{"compound": "hafnon (HfSiO4)", "system": "Al atom occupying a Hf lattice site", "method": "HSE06 hybrid DFT", "d_min(Al–O), q = +1 [Å]": 1.86, "off-center distance of the Al dopant, charge state +1 [Å]": 0.46, "d_min(Al–O), q = -1 [Å]": 1.96, "off-center distance of the Al dopant, charge state -1 [Å]": 0.28}
{"compound": "α-quartz SiO2", "space_group": "P3221", "system": "Ir on Si's site, charge 0, spin 3/2, about C1 symmetry, nucleus: Ir with 4 O at 1.84 to 1.86 Å, part of the defect and with the most spin", "method": "HSE06 hybrid DFT", "net unpaired spin inside the atomic Voronoi polyhedron [electrons]": 1.904, "integrated s spin density inside the atomic PAW sphere [electrons]": 0.105, "p-orbital spin population in the atom's PAW sphere [electrons]": 0.017, "atomic d spin population ρd (PAW sphere) [electrons]": 1.882, "Nf↑ − Nf↓ in the atom's PAW sphere [electrons]": 0.001}
{"compound": "Si(100)-(2×1), with one NH2 and one H on each dimer, and every NH2 on the same side of the row", "system": "reaction Si-H* + SiMe3(NMe2) → Si-SiMe3* + HNMe2 (SiMe3(NMe2) = (dimethylamino)trimethylsilane), 1.18 nm² cell, gas at 10 Pa", "method": "transition-state theory on optB88-vdW//r2SCAN+rVV10", "remark": "r2SCAN+rVV10 missed its lab check on sticking probabilities; a higher saddle may lie on the way; the saddle covers only part of the step; with estimated vibrations", "log10 of the net rate per site in s⁻¹ at 150 °C, for this reaction in the absence of competing ones": -14.2, "log10 of the net rate per site in s⁻¹ at 250 °C, for this reaction in the absence of competing ones": -12.2, "log10 of the net rate per site in s⁻¹ at 350 °C, for this reaction in the absence of competing ones": -10.7, "log10 of the net rate per site in s⁻¹ at 450 °C, for this reaction in the absence of competing ones": -9.7}
{"compound": "amorphous InGaZnO4 with a low mass density of 5.53 g cm⁻³", "system": "Ga atom (neighbours O at 1.80, 1.80, 1.88 and 1.91 Å; nearest metal Zn at 2.97 Å; 2.62 Å from the defect) at an O vacancy (charge +2; the missing O was bonded to 2 In and 1 Ga; nearest metals In at 2.1 Å, In at 2.5 Å, Ga at 2.6 Å, Ga at 3.2 Å and Zn at 3.6 Å)", "method": "LAK on r2SCAN geometries", "remark": "such values missed their lab check; a learned potential made the glass; includes a lasting rearrangement of the glass", "⁷¹Ga QCC (C_Q) [MHz]": -27.7, "asymmetry parameter η of the electric field gradient tensor": 0.74}
{"compound": "baddeleyite-type HfO2", "system": "interstitial Rh atom, μ_tot(q = +2) = 1 μB, μ_tot(q = +1) = 0 μB", "method": "HSE06 hybrid DFT", "remark": "such values missed their lab check", "Franck–Condon energy EFC in final charge state +2, from the ground-state geometry of initial charge state +1 [eV]": 0.91, "Huang–Rhys factor S for relaxation in charge state +2 from the geometry of charge state +1": 25, "1D effective phonon energy ħΩ, charge +2, +2/+1 CCD [meV]": 30, "Franck–Condon energy EFC in final charge state +1, from the ground-state geometry of initial charge state +2 [eV]": 0.98, "Huang–Rhys factor S for relaxation in charge state +1 from the geometry of charge state +2": 25, "1D effective phonon energy ħΩ, charge +1, +2/+1 CCD [meV]": 32}
{"compound": "polar orthorhombic (Pca21) Hf0.5Zr0.5O2 with La on 6.25% of the cation sites and compensating vacancies on 1.56% of the O sites", "system": "(111) film, in-plane biaxial strain +3%, a single quasi-random Hf15Zr15La2O63 configuration, best (lowest) unconstrained path found for reversing P in 32 f.u.", "method": "r2SCAN+rVV10", "volume per cation at the transition state [Å3]": 35.06, "calculated VBM–CBM gap (at the transition state) [eV]": 3.94}
{"compound": "the reaction AlH2Cl* → AlH2* + Cl* on Ru(0001)", "method": "r2SCAN+rVV10//rev-vdW-DF2", "remark": "the same calculation in rev-vdW-DF2 missed its lab check; the saddle is mainly another motion than the bond's breaking", "activation barrier relative to the adsorbed reactant [eV]": 0.78, "energy of the activated complex relative to the reactant in the gas phase [eV]": -3.31}